First-principles data

The (0001) surface of Ba2CaH6 [P-3m1] was studied in r2SCAN+rVV10, where its surface energy per unit area equals 0.6 J/m^2.

the BeGe20Si10N40(010) surface [Pm] was studied in r²SCAN, where its surface energy per unit area equals 2.0 J/m^2.

Within r2SCAN+rVV10, the YAcSe3(130) surface [Cmcm] is found to have a surface energy per unit area of 0.7 J/m^2.

Within r²SCAN, the FeSb2(110) surface [I4/mcm] is found to have a surface energy per unit area of 0.3 J/m^2.

Within r²SCAN, the Nd2Ti3O9(20-1) surface [Cm] is found to have a surface energy per unit area of 1.1 J/m^2.

Within r²SCAN, the Ta4Mo3Os(111) surface [Pmmm] is found to have a surface energy per unit area of 3.3 J/m^2.

Within r²SCAN, the Li3Ag2AuGa4Al2O12(001) surface [C2/m] is found to have a surface energy per unit area of 1.1 J/m^2.

The (01-18) surface of TiFeCoSi [R-3m] was studied in r²SCAN, where its surface energy per unit area equals 2.3 J/m^2.

The (021) surface of K2Ag(HF2)I2 [C2221] was studied in r2SCAN+rVV10, where its surface energy per unit area equals 0.3 J/m^2.

The (010) surface of Al17P18H3 [Cm] was studied in r²SCAN, where its surface energy per unit area equals 0.9 J/m^2.

Within r²SCAN, the La12IrIn4(411) surface [Im-3m] (remark: perhaps lowered by a distortion) is found to have a surface energy per unit area of 0.8 J/m^2.

the K3Au2In5(110) surface [Ibam] was studied in r²SCAN, where its surface energy per unit area equals 0.3 J/m^2.

The (001) surface of ZrNi3P3 [I4/mmm] (no spin) was studied in r²SCAN, where its surface energy per unit area equals 0.9 J/m^2.

Within r2SCAN+rVV10, the (01-11) surface of Pt2MoP7F24 [R3m] is found to have a surface energy per unit area of 0.1 J/m^2.

The (20-23) surface of Hf3WC4 [P63/mmc] was studied in r²SCAN (remark: perhaps lowered by a distortion), where its surface energy per unit area equals 3.0 J/m^2.

the ZnBeSi2N4(210) surface [Pc] was studied in r²SCAN, where its surface energy per unit area equals 2.3 J/m^2.

the Mn2Os3Si(11-21) surface [P-62m] was studied in r²SCAN, where its surface energy per unit area equals 2.5 J/m^2.

the Bi2MgO6(0001) surface [P-31m] was studied in r²SCAN, where its surface energy per unit area equals 0.0 J/m^2.

the MgZnSe2(210) surface [Pna21] was studied in r2SCAN+rVV10, where its surface energy per unit area equals 0.5 J/m^2.

Within r2SCAN+rVV10, the Al2Ge3Se2(0001) surface [R-3m] is found to have a surface energy per unit area of 0.1 J/m^2.

the ThU3C4(201) surface [Cmmm] was studied in r²SCAN, where its surface energy per unit area equals 1.0 J/m^2.

Within r²SCAN, the (001) surface of TiTa6WP8 [Cmm2] is found to have a surface energy per unit area of 2.3 J/m^2.

Within r2SCAN+rVV10, the Na2CuSb(110) surface [Cmcm] is found to have a surface energy per unit area of 0.5 J/m^2.

Within r²SCAN, the Ni2IrPt(10-14) surface [R-3m] is found to have a surface energy per unit area of 2.0 J/m^2.